First-principles data

r2SCAN meta-GGA gives Sr6Si2SO in C2/m (remark: doubtful: the cell and its end members may not have kept one structure) an E_mix (ref. Sr₃SiO and Sr₃SiS, both Imma) of 29.23 meV/atom.